First-principles data

Ni₃Pt₄Cu (P4/mmm, No. 123) by r2SCAN meta-GGA -> single-crystal elastic constant C13 188.6 GPa, single-crystal elastic constant C33 276.6 GPa, single-crystal elastic constant C44 123.1 GPa, maximum atom-resolved spin moment 1.014 Bohr magnetons, ν_H 0.323, polycrystalline longitudinal elastic wave velocity v_l 4.670 km s⁻¹
LiLuTe₂ (R3̄m, No. 166) by GGA-PBEsol -> single-crystal elastic constant C13 20.01 GPa, single-crystal elastic constant C33 58.68 GPa, single-crystal elastic constant C44 20.64 GPa, ν_H 0.234, polycrystalline longitudinal elastic wave velocity v_l 3.180 km s⁻¹, S-wave velocity of the polycrystalline material 1.874 km s⁻¹
HfTaNb (P3m1) by r2SCAN meta-GGA -> single-crystal elastic constant C13 103.2 GPa, single-crystal elastic constant C33 241.2 GPa, single-crystal elastic constant C44 51.47 GPa, ν_H 0.363, polycrystalline longitudinal elastic wave velocity v_l 4.072 km s⁻¹, S-wave velocity of the polycrystalline material 1.886 km s⁻¹
K₂BaTa₂O₇ (I4/mmm, No. 139) by DFT-LDA -> single-crystal elastic constant C13 56.02 GPa, single-crystal elastic constant C33 165.9 GPa, single-crystal elastic constant C44 34.09 GPa, ν_H 0.280, polycrystalline longitudinal elastic wave velocity v_l 5.550 km s⁻¹, S-wave velocity of the polycrystalline material 3.070 km s⁻¹
Fe₆IrSi (R3̄m, No. 166), on the lattice of Fe6IrGa by r2SCAN meta-GGA -> single-crystal elastic constant C13 75.43 GPa, single-crystal elastic constant C33 307.7 GPa, single-crystal elastic constant C44 44.24 GPa, maximum atom-resolved spin moment 3.015 Bohr magnetons, ν_H 0.338, polycrystalline longitudinal elastic wave velocity v_l 5.010 km s⁻¹
PtAuBi2 (P-3m1) by DFT-LDA -> single-crystal elastic constant C13 79.99 GPa, single-crystal elastic constant C33 173.0 GPa, single-crystal elastic constant C44 29.85 GPa, ν_H 0.395, polycrystalline longitudinal elastic wave velocity v_l 3.126 km s⁻¹, S-wave velocity of the polycrystalline material 1.304 km s⁻¹
MgSnH6 (R-3) by r2SCAN meta-GGA -> single-crystal elastic constant C13 15.10 GPa, single-crystal elastic constant C33 69.52 GPa, single-crystal elastic constant C44 33.89 GPa, polycrystalline longitudinal elastic wave velocity v_l 4.444 km s⁻¹, S-wave velocity of the polycrystalline material 2.985 km s⁻¹, elastic Debye temperature θ_D 439.2 K
ordered Cd₀.₅Hg₀.₅Te (P4/mmm, No. 123) by r2SCAN meta-GGA -> single-crystal elastic constant C13 33.67 GPa, single-crystal elastic constant C33 96.27 GPa, single-crystal elastic constant C44 17.80 GPa, ν_H 0.320, polycrystalline longitudinal elastic wave velocity v_l 3.152 km s⁻¹, S-wave velocity of the polycrystalline material 1.623 km s⁻¹
Li₂Ta₂SeTe₃ (P3m1, No. 156) by r2SCAN meta-GGA -> single-crystal elastic constant C13 32.63 GPa, single-crystal elastic constant C33 88.43 GPa, single-crystal elastic constant C44 33.68 GPa, ν_H 0.228, polycrystalline longitudinal elastic wave velocity v_l 3.727 km s⁻¹, S-wave velocity of the polycrystalline material 2.212 km s⁻¹
AlNiO₃ (R3c, No. 161), on the lattice of TiNiO3 by GGA-PBEsol -> single-crystal elastic constant C13 56.61 GPa, single-crystal elastic constant C33 276.4 GPa, single-crystal elastic constant C44 61.90 GPa, maximum atom-resolved spin moment 0.752 Bohr magnetons, ν_H 0.258, polycrystalline longitudinal elastic wave velocity v_l 7.192 km s⁻¹
Al6As5Sb (P3m1) by r2SCAN meta-GGA -> single-crystal elastic constant C13 35.12 GPa, single-crystal elastic constant C33 146.1 GPa, single-crystal elastic constant C44 37.14 GPa, ν_H 0.253, empirical Vickers hardness estimate 6.383 GPa, polycrystalline longitudinal elastic wave velocity v_l 5.790 km s⁻¹
Pd₂CuSn (P4/mmm, No. 123) by GGA-PBEsol -> single-crystal elastic constant C13 145.1 GPa, single-crystal elastic constant C33 219.6 GPa, single-crystal elastic constant C44 65.84 GPa, ν_H 0.355, polycrystalline longitudinal elastic wave velocity v_l 4.670 km s⁻¹, S-wave velocity of the polycrystalline material 2.216 km s⁻¹
VCuIn₂ (P4/mmm, No. 123) by GGA-PBEsol -> single-crystal elastic constant C13 97.49 GPa, single-crystal elastic constant C33 162.5 GPa, single-crystal elastic constant C44 69.83 GPa, ν_H 0.293, polycrystalline longitudinal elastic wave velocity v_l 4.751 km s⁻¹, S-wave velocity of the polycrystalline material 2.569 km s⁻¹
C₃Si₃N₈ (P6̄, No. 174) by GGA-PBEsol -> single-crystal elastic constant C13 90.84 GPa, single-crystal elastic constant C33 582.3 GPa, single-crystal elastic constant C44 130.1 GPa, ν_H 0.252, empirical Vickers hardness estimate 24.54 GPa, polycrystalline longitudinal elastic wave velocity v_l 12.06 km s⁻¹
ordered Mo₀.₅W₀.₅C (P6̄m2, No. 187) by GGA-PBEsol -> single-crystal elastic constant C13 184.8 GPa, single-crystal elastic constant C33 941.9 GPa, single-crystal elastic constant C44 298.4 GPa, ν_H 0.213, polycrystalline longitudinal elastic wave velocity v_l 7.854 km s⁻¹, S-wave velocity of the polycrystalline material 4.744 km s⁻¹
W₂GaC (R3m, No. 160) by HSE06 hybrid DFT -> single-crystal elastic constant C13 196.7 GPa, single-crystal elastic constant C33 387.0 GPa, single-crystal elastic constant C44 141.3 GPa, ν_H 0.286, polycrystalline longitudinal elastic wave velocity v_l 5.187 km s⁻¹, S-wave velocity of the polycrystalline material 2.841 km s⁻¹